r2SCAN+rVV10 predicts that the band of the rock of CH3 bonded to N (mixed with the rock of CH3 bonded to C; the higher in wavenumber of 2 such; 3 modes per cell) at the reacting site before the step O-H* + O-Hf(NEtMe)3* → (O)2Hf(NEtMe)2* + HNEtMe (earlier: Hf(NEtMe)4 binds at O-H and loses NEtMe as HNEtMe) on amorphous SiO2 surface with 4.1 OH groups per nm² (1.5 nm² surface cell) (remark: such values missed their lab check in r2SCAN+rVV10; one small patch, and a learned potential made the glass) has a harmonic wavenumber of the band's lowest mode of 1224 cm-1, a harmonic wavenumber of the band's highest mode of 1251 cm-1, a harmonic wavenumber (as seen by a field normal to the surface) of 1235 cm-1 and a harmonic wavenumber (as seen by a field parallel to the surface) of 1241 cm-1.
r2SCAN+rVV10 gives the band of the bend of SiH bonded to three Si (4 modes per cell) at the reacting site after the step SiH3CH3(g) → SiH3* + CH3* (at two bonded surface atoms (bare Si and bare Si)) on otherwise H-covered Si(110) (1.3 nm² cell) (remark: the product may have lower forms) a harmonic wavenumber of the band's lowest mode of 608 cm-1 and a harmonic wavenumber of the band's highest mode of 647 cm-1.
r2SCAN+rVV10 predicts that the band of the torsion of CH3 bonded to three Ru (2 modes per cell) at the reacting site before the step AlMe2* → AlMe* + Me* (earlier: AlMe3 monomer dissociates at its bond to Me) on Ru(0001) with no preadsorbed species (1.0 nm² surface cell) (remark: such values missed their lab check in r2SCAN+rVV10; one Me had left the Al atom beforehand, which the equation doesn't show; other bonds also changed, which the equation doesn't show) has a harmonic wavenumber of the band's lowest mode of 477 cm-1 and a harmonic wavenumber of the band's highest mode of 481 cm-1.
r2SCAN+rVV10 predicts that the band of the Mo-F stretch of F bonded to Mo and W (mixed with the W-F stretch of F bonded to Mo and W; 2 modes per cell) at the reacting site after the step WF4* → WF3* + F* (earlier: WF6 dissociates at its bond to F, then the fragment gives F to the face) on Mo(110) with no preadsorbed species (1.1 nm² surface cell) (remark: such values missed their lab check in r2SCAN+rVV10; the product may have lower forms) has a harmonic wavenumber of the band's lowest mode of 351 cm-1 and a harmonic wavenumber of the band's highest mode of 363 cm-1.
r2SCAN+rVV10 gives the band of the rock of CH3 bonded to Si (the 2nd highest in wavenumber of 3 such; 2 modes per cell) at the reacting site before the step O-SiMe3* + Al2Me6 → O-Al2Me5* + SiMe4 (earlier: SiMe3(NMe2) binds at O-H and loses NMe2 as HNMe2) on hydroxylated α-Al2O3(0001) (15.3 bridging OH/nm²) (1.4 nm² surface cell) (remark: such values missed their lab check in r2SCAN+rVV10) a harmonic wavenumber of the band's lowest mode of 758 cm-1 and a harmonic wavenumber of the band's highest mode of 763 cm-1.
r2SCAN+rVV10 gives the band of the bend of IrH bonded to 9 Ir (2 modes per cell) at the reacting site after the step OH* → O* + H* (earlier: OH is adsorbed alone) on Ir(111) with no preadsorbed species (1.0 nm² surface cell) (remark: such values missed their lab check in r2SCAN+rVV10; the product may have lower forms) a harmonic wavenumber of the band's lowest mode of 419 cm-1 and a harmonic wavenumber of the band's highest mode of 429 cm-1.
r2SCAN+rVV10 gives the band of the rock of CH3 bonded to C (mixed with the twist of CH2 bonded to C and Zn; the 3rd highest in wavenumber of 4 such; 3 modes per cell) at the reacting site after the step ZnEt2 → ZnEt* + Et* on Rh(111) with no preadsorbed species (1.0 nm² surface cell) (remark: such values missed their lab check in r2SCAN+rVV10; the product may have lower forms) a harmonic wavenumber of the band's lowest mode of 902 cm-1 and a harmonic wavenumber of the band's highest mode of 934 cm-1.
r2SCAN+rVV10 gives the band of the torsion of CH3 bonded to N (the higher in wavenumber of 2 such; 3 modes per cell) at the reacting site after the step C-H* + Hf(NMe2)4 → C-Hf(NMe2)3* + HNMe2 on diamond (111) face with all top-layer carbon atoms singly terminated by hydrogen (0.9 nm² surface cell) (remark: the product may have lower forms) a harmonic wavenumber of the band's lowest mode of 366 cm-1, a harmonic wavenumber of the band's highest mode of 378 cm-1, a harmonic wavenumber (as seen by a field normal to the surface) of 366 cm-1 and a harmonic wavenumber (as seen by a field parallel to the surface) of 377 cm-1.